- low-density a-InGaZnO4 (ρ = 4.75 g/cm³), O atom (bonded to 1 Ga and 2 Zn; 2.66 Å from the defect) at an O vacancy (charge +2; the missing O was bonded to 1 In and 3 Zn; nearest metals In at 2.0 Å, Zn at 2.0 Å, Zn at 2.3 Å, Zn at 3.1 Å and Zn at 3.2 Å): HSE06 on r²SCAN geometries (remark: such values missed their lab check; a learned potential made the glass) quadrupole coupling C_Q of ¹⁷O 5.99 MHz